r²SCAN+rVV10 predicts that a metal-ferroelectric-metal stack of (111)-oriented Pca2_1 Hf<sub>0.5</sub>Zr<sub>0.5</sub>O<sub>2</sub> and Pt(111) electrodes at zero bias (6 cation planes thick, ordered alloy, fcc Pt strained to fit the film, abrupt single-domain model, polarization counted from cubic fluorite, with 1/2 H added for each outermost cation at its top interface, polarized toward the top interface, planes counted from the interface that the polarization points away from) (remark: not checked against measurements; an electrode reconstructed) has a cation–anion polar displacement along the film normal in cation plane 1 of 0.12 Å, a cation–anion polar displacement along the film normal in cation plane 2 of 0.16 Å, a cation–anion polar displacement along the film normal in cation plane 3 of 0.16 Å, a cation–anion polar displacement along the film normal in cation plane 4 of 0.16 Å, a cation–anion polar displacement along the film normal in cation plane 5 of 0.16 Å and a cation–anion polar displacement along the film normal in cation plane 6 of 0.25 Å.